DFT results

* an adatom of Te on free-standing monolayer GaTe: rev-vdW-DF2 (remark: such values missed their lab check) (+/0) charge transition level above the VBM -0.14 eV, (+/0) charge transition level below the CBM 1.59 eV, charge-state transition energy E(+1/0) on the absolute vacuum scale -5.64 eV, (0/-) charge transition level above the VBM 1.77 eV, (0/-) charge transition level below the CBM -0.32 eV, charge-state transition energy E(0/-1) on the absolute vacuum scale -3.73 eV
* In_S point defect in suspended monolayer 2H-MoS2: dielectric-dependent range-separated hybrid r2SCAN (remark: such values missed their lab check) (+/0) charge transition level above the VBM 1.02 eV, (+/0) charge transition level below the CBM 1.73 eV, charge-state transition energy E(+1/0) on the absolute vacuum scale -5.64 eV, (0/-) charge transition level above the VBM 2.04 eV, (0/-) charge transition level below the CBM 0.72 eV, charge-state transition energy E(0/-1) on the absolute vacuum scale -4.62 eV
* o-hafnia (Pca2_1), point defect Mo(Hf): DD-RSH-CAM (remark: less sure for a partly filled d or f shell) (2+/+) charge transition level above the VBM 2.63 eV, (2+/+) charge transition level below the CBM 4.47 eV, (+/0) charge transition level above the VBM 2.96 eV, (+/0) charge transition level below the CBM 4.14 eV, (0/-) charge transition level above the VBM 4.43 eV, (0/-) charge transition level below the CBM 2.67 eV
* Sn on W's site beside a vacancy of S in free-standing monolayer 2H-WS2: r2SCAN+rVV10 + SOC (remark: such values missed their lab check) (-/2-) charge transition level above the VBM 1.88 eV, (-/2-) charge transition level below the CBM -0.17 eV, charge-state transition energy E(-1/-2) on the absolute vacuum scale -3.84 eV
* rutile TiO2 (P42/mnm), interstitial Ag: r2SCAN with HSE06 band edges (remark: a lower state may be missing; less sure for a partly filled d or f shell; a charge may not be stable; the host's gap is unsure; the guest may have taken a host atom's site) (3+/2+) charge transition level above the VBM 1.46 eV, (3+/2+) charge transition level below the CBM 1.91 eV, (2+/+) charge transition level above the VBM 1.48 eV, (2+/+) charge transition level below the CBM 1.90 eV
* Si2ON2 (Cmc21), P on O's site: G₀W₀@r2SCAN + r2SCAN relaxation energies (remark: the host's gap may be too narrow; not converged with the cell's size; not checked against measurements) (+/0) charge transition level above the VBM 1.71 eV, (0/-) charge transition level above the VBM 3.64 eV
* hexagonal boron nitride, point defect P(i): r2SCAN+rVV10 with HSE06 band edges (remark: a lower state may be missing; an unsure finite-size correction; the host's gap may be too narrow) (3+/2+) charge transition level above the VBM 0.30 eV, (3+/2+) charge transition level below the CBM 5.21 eV, (2+/+) charge transition level above the VBM 0.60 eV, (2+/+) charge transition level below the CBM 4.91 eV
* aluminum antimonide (AlSb), point defect N(Sb): r2SCAN+rVV10 with HSE06 band edges (remark: a charge may not be stable; spin-orbit coupling matters here, and is left out) (-/2-) charge transition level above the VBM 1.67 eV, (-/2-) charge transition level below the CBM 0.09 eV
* monoclinic zirconium dioxide, point defect Co(Zr), total spin moment of 4 μB in the +1 charge state and 5 μB in the 0 charge state: DD-r2SCAN (remark: the same atoms are lower as another defect; the spin is unsure; the host itself traps this carrier about as well) (+/0) charge transition level above the VBM 0.76 eV, (+/0) charge transition level below the CBM 5.25 eV
* ordered InAs0.25P0.75 (P-43m), point defect W(i), chemically ordered alloy: DD-RSH-CAM (remark: a lower state may be missing; spin-orbit coupling matters here, and is left out; less sure for a partly filled d or f shell; a charge may not be stable; this method missed its lab check) (4+/3+) charge transition level above the VBM 0.12 eV, (4+/3+) charge transition level below the CBM 1.05 eV
* 4H-silicon carbide (P6_3mc), point defect S(C), energetically preferred configuration in each charge state: DD-r2SCAN (remark: not checked against measurements) (2+/+) charge transition level above the VBM 2.62 eV, pressure dependence of the (+2/+1) level above EV, d(ET − EV)/dP 4 meV/GPa, pressure coefficient of the energy separation from the (+2/+1) level up to the CBM -1 meV/GPa
* diamond cubic Si (Fd-3m), Co on Si's site, net spin 2 μB at charge -1 and 3 μB at charge -2: HISS (remark: this method missed its lab check) (-/2-) charge transition level above the VBM 1.05 eV, (-/2-) charge transition level below the CBM 0.37 eV; vs experiment: Si (Fd-3m): defect level below the conduction band 0.53 eV (for Co, acceptor, Co2- level)